Simulation summary

crystal; symmetry; theory; result
Sc2RuBi; P4/mmm; r2SCAN meta-GGA; states at Fermi level with spin-orbit coupling 0.29 per eV per atom
Hf2TiAl; Pmma; r2SCAN meta-GGA; "states at Fermi level with spin-orbit coupling 0.56 per eV per atom; cohesive energy with spin-orbit coupling 5.27 eV/atom"